TaGe (space group P2_13), (110) face by DFT (r2SCAN) => specific surface energy 1.8 J m⁻²
Fe2PN3 (space group Cmc2_1), (001) face by DFT (r2SCAN) (remark: may be polar) => specific surface energy 0.8 J m⁻²